Q: What does PET-OMat-S+D3(BJ) (machine-learned potential) give for B4 magnesium selenide?
A: The enthalpy of formation is -1.2 eV atom⁻¹.
Experiment gives MgSe (phase not stated) a formation enthalpy of -272.9 kJ/mol.

Task: estimate the PET-OMat-S+D3(BJ) (machine-learned potential) result for ordered Sb2S1.5Te1.5 (space group #8).
Answer: enthalpy of formation -0.2 eV atom⁻¹

Q: What does PET-MAD-S 1.6+D3(BJ) (machine-learned potential) give for W2Se3Te (space group P21/m)?
A: The enthalpy of formation is -0.5 eV atom⁻¹.

Q: What does LDA give for HfGe2Si3N8 (space group Cm) (remark: doubtful: it includes the strain energy of another functional's geometry)?
A: The enthalpy of formation is -1.1 eV atom⁻¹.

Task: estimate the PBEsol result for ordered CsSn0.5Ge0.5Br3 (space group #123).
Answer: enthalpy of formation -1.3 eV atom⁻¹

Q: What does revPBE give for Au9Cd3SnPb2 (space group R3)?
A: The enthalpy of formation is -0.1 eV atom⁻¹.

Q: What does PBEsol give for WMn (space group #35)?
A: The enthalpy of formation is 0.1 eV atom⁻¹.

Q: What does PET-MAD-S 1.6 (machine-learned potential) give for Cs2SeBr6 (space group Fm-3m)?
A: The enthalpy of formation is -1.2 eV atom⁻¹.

Q: What does PBE give for LaCoSi (space group P4/nmm)?
A: The enthalpy of formation is -0.7 eV atom⁻¹.

Task: estimate the SevenNet-l3i5 (machine-learned potential) result for SrPbHfTiO6 (space group Pmm2).
Answer: enthalpy of formation -2.8 eV atom⁻¹

Task: estimate the PBE+D3 result for an isolated sheet of In5GaSe6 (space group #8) (1 layer) (remark: doubtful: it includes the strain energy of another functional's geometry).
Answer: enthalpy of formation -0.5 eV atom⁻¹

Q: What does r²SCAN+D3(BJ) give for SrBiO2I (space group Cmcm) (remark: doubtful: it includes the strain energy of another functional's geometry)?
A: The enthalpy of formation is -2.1 eV atom⁻¹.